DFT results

- Pt2Se3S (space group P2/m): HSE06+D3(BJ) (remark: doubtful: it includes the strain energy of another functional's geometry) alloy formation enthalpy from the R-3m parent compounds PtS2 and PtSe2 4.774 meV/atom